Computed values

Compound & Symmetry & Case & Theory & Remark & Overall reaction energy per atom removed [eV] \\
\hline
fluorine-passivated α-Al$_{2}$O$_{3}$(0001) with 10.2 fluorine atoms per nm² & - & reaction Al* + 3 F* + TMEDA(g) → Al vacancy + AlF3(TMEDA)(g) (TMEDA = tetramethylethylenediamine) at a top Al atom (originally bonded to 3 F and 3 O), on a reconstructed surface, cell area 1.37 nm² & RPBE//r2SCAN+rVV10 & not checked against measurements; the starting site has a lower form; the surface has many rebuilt forms, and lower ones may exist & 1.52 \\
bulk AlF3 & R-3c & etch reaction AlF3(s) + 2 Hdmae(g) → AlF(dmae)2(g) + 2 HF(g) (dmae = 2-dimethylaminoethoxide) & rev-vdW-DF2//r2SCAN+rVV10 & only r2SCAN+rVV10 has a lab check's verdict & 1.96 \\
HfF$_{4}$ bulk & C2/c & etch reaction HfF4(s) + 2 CH3OH(g) → HfF2(OCH3)2(g) + 2 HF(g) & r2SCAN+rVV10 & - & 3.53 \\